orthorhombic zinc uranate (Imma) by r2SCAN+rVV10 → cell volume per atom 12.2 Å3/atom